Computed values

HSE06 on r²SCAN geometries predicts that an In atom (neighbours O at 2.06, 2.07, 2.10, 2.15 and 2.16 Å; nearest metal Zn at 3.00 Å; 4.77 Å from the defect) at an O vacancy (charge +1; the missing O was bonded to 1 In and 2 Ga; nearest metals Ga at 1.8 Å, In at 2.3 Å, Ga at 3.0 Å, Zn at 3.1 Å and Ga at 3.4 Å) in amorphous indium gallium zinc oxide with an atomic ratio of In:Ga:Zn = 1:1:2 (remark: not checked against measurements; a learned potential made the glass; it may ionize in a larger cell; this method's Ga and In couplings were 30 to 70% too small in two measured radicals; the isotropic part lacks core polarization; this form is never the stable one in HSE06) has an A_iso(¹¹⁵In) of 354 MHz, a ¹¹⁵In A-tensor principal value (smallest by absolute value) of 346 MHz, an intermediate-magnitude principal value of the ¹¹⁵In hyperfine tensor of 347 MHz and a largest-magnitude principal value of the ¹¹⁵In hyperfine tensor of 370 MHz.
LAK on r²SCAN geometries predicts that an In atom (neighbours O at 2.04, 2.05, 2.09 and 2.24 Å; nearest metal Zn at 2.98 Å; 2.43 Å from the defect) at an O vacancy (charge +1; the missing O was bonded to 4 In; nearest metals In at 2.2 Å, In at 2.3 Å, In at 2.4 Å and In at 2.7 Å) in amorphous In-Ga-Zn oxide (In:Ga:Zn = 10:1:1) (remark: not checked against measurements; a learned potential made the glass; it may ionize in a larger cell; the isotropic part lacks core polarization; this form is never the stable one in HSE06) has an A_iso(¹¹⁵In) of 188 MHz, a ¹¹⁵In A-tensor principal value (smallest by absolute value) of 185 MHz, an intermediate-magnitude principal value of the ¹¹⁵In hyperfine tensor of 188 MHz and a largest-magnitude principal value of the ¹¹⁵In hyperfine tensor of 190 MHz.
r2SCAN meta-GGA predicts that an In atom (neighbours O at 2.04, 2.11, 2.13, 2.15 and 2.18 Å; nearest metal Zn at 2.91 Å; 3.06 Å from the defect) at interstitial H (charge 0; as H on metal; nearest metals Zn at 1.7 Å, Zn at 1.7 Å, Ga at 2.8 Å, In at 3.1 Å and In at 3.2 Å) in a-InGaZnO4 (cooling rate 3 K/ps) (remark: a learned potential made the glass; the structure isn't a minimum in HSE06; this method's Ga and In couplings were 30 to 70% too small in two measured radicals; the isotropic part lacks core polarization; this form is never the stable one in HSE06) has an A_iso(¹¹⁵In) of -45.2 MHz, a ¹¹⁵In A-tensor principal value (smallest by absolute value) of -44.2 MHz, an intermediate-magnitude principal value of the ¹¹⁵In hyperfine tensor of -44.7 MHz and a largest-magnitude principal value of the ¹¹⁵In hyperfine tensor of -46.6 MHz.
r2SCAN meta-GGA gives an In atom (neighbours O at 2.08, 2.08, 2.12, 2.15 and 2.33 Å; nearest metal Ga at 3.00 Å; 4.99 Å from the defect) at an O vacancy (charge +1; the missing O was bonded to 1 In and 2 Zn; nearest metals Zn at 1.5 Å, In at 2.0 Å, Zn at 2.6 Å, Zn at 3.3 Å and Zn at 3.4 Å) in amorphous In-Ga-Zn oxide (In:Ga:Zn = 2:1:3) (remark: not checked against measurements; a learned potential made the glass; it may ionize in a larger cell; this method's Ga and In couplings were 30 to 70% too small in two measured radicals; the isotropic part lacks core polarization; this form is never the stable one in HSE06) an A_iso(¹¹⁵In) of 103 MHz, a ¹¹⁵In A-tensor principal value (smallest by absolute value) of 101 MHz, an intermediate-magnitude principal value of the ¹¹⁵In hyperfine tensor of 102 MHz and a largest-magnitude principal value of the ¹¹⁵In hyperfine tensor of 107 MHz.